First-principles data

DFT-r2SCAN run on K4P3H7 (R3, no. 146) finished: formation energy = -0.31 eV/atom
DFT-r2SCAN run on Na2Sr2Ti4VSi2O16(PO4) (C2, no. 5) finished: formation energy = -3.06 eV/atom
DFT-r2SCAN run on MgIrH3 (P-3m1, no. 164) finished: formation energy = -0.12 eV/atom
optB86b-vdW run on YAlTe3 (R3m, no. 160) finished: volume = 33.5 Å³/atom
r2SCAN+rVV10, for the best-conducting or the mean polarisation run on RbK2Te3 (Cmcm, no. 63) finished: photon energy at which transitions between bands give an ε2 of 1 for the best-conducting or the mean polarisation = 0.84 eV, energy of the lowest plasmon for the best-conducting or the mean polarisation = 4.17 eV
DFT-r2SCAN run on Cs2HgO2 (I4/mmm, no. 139) finished: formation energy = -1.16 eV/atom
DFT-r2SCAN run on Tc2BeB2 (P4/mbm, no. 127) finished: formation energy = -0.54 eV/atom
r2SCAN+rVV10 run on RbRh2Bi2 (I4/mmm, no. 139) finished: net magnetic moment = 0.00 μB/atom
DFT-HSE06 run on RbAc2CuTeSe3 (Cc, no. 9) finished: computed least direct gap = 2.66 eV
DFT-r2SCAN run on Zr2P3S (P4mm, no. 99) finished: density = 5.01 g/cm³, energy above competing phases = 37 meV/atom, cohesive energy = 5.32 eV/atom, states at Fermi level = 0.18 per eV per atom
DFT-r2SCAN run on MgGa2 (Cmcm, no. 63) finished: net magnetic moment = 0.00 μB/atom
DFT-r2SCAN run on L12 ScAl3 (Pm-3m, no. 221) finished: phonon-limited resistivity at 300 K along the best direction in r2SCAN = 6.29 μΩ cm, ratio of the highest to the lowest resistivity by direction in r2SCAN = 1, phonon-limited resistivity at 77 K by Ziman's formula in r2SCAN = 0.45 μΩ cm, rise of the phonon-limited resistivity with temperature at 300 K in r2SCAN = 0.412 % per K, Drude lifetime of the electrons at 300 K in r2SCAN = 22.1 fs, plasma energy in r2SCAN = 5.93 eV
DFT-r2SCAN run on K4Nb3SbO12 (Cm) finished: formation energy = -2.52 eV/atom
r2SCAN+rVV10 run on Rb2Nb2OSe5 (P2_1, no. 4) finished: net magnetic moment = 0.00 μB/atom
DFT-HSE06 run on SrCd2SbAs (P21/m) finished: computed least direct gap = 0.70 eV
DFT-r2SCAN run on CuIn3I4 (I-43m, no. 217) finished: electronic permittivity = 7.68
DFT-r2SCAN run on CaB2O4-I (remark: without LO-TO splitting) finished: highest zone-center phonon frequency = 1604 cm-1
DFT-r2SCAN run on KAgY2S4 (R-3m, no. 166) finished: mean electron effective mass = 0.85 m_e
DFT-r2SCAN run on PdCu2Zn (P4/mmm, no. 123) finished: computed band gap = 0.00 eV
DFT-r2SCAN run on LuBr2F (Immm, no. 71) finished: highest vibration at Γ, without the longitudinal shift = 423 cm⁻¹, strongest Raman line between 120 and 400 cm⁻¹ = 163 cm⁻¹, scattering efficiency of the strongest Raman line between 120 and 400 cm⁻¹ = 125.0 10⁻⁹ per cm and steradian, scattering efficiency of all the Raman lines between 120 and 400 cm⁻¹, longitudinal ones aside = 126.1 10⁻⁹ per cm and steradian, share of the strongest Raman line between 120 and 400 cm⁻¹ in the spectrum's area = 47 %
DFT-r2SCAN run on Pt4BeZn2 (P4/mmm) finished: formation energy = -0.54 eV/atom
r2SCAN+rVV10 run on BaRhH2 (P3_121, no. 152) finished: highest plasma frequency of any direction = 3.99 eV, difference between the highest and the lowest plasma frequency = 0.18 eV
r2SCAN+D4 run on Al3SiCN3 (Pmn2_1, no. 31) finished: volume = 10.3 Å³/atom
PBEsol, Reuss's bound at 300 K run on Ba7Ca (Im-3m, no. 229) finished: Reuss bulk modulus at 300 K by PBEsol = 9.3 GPa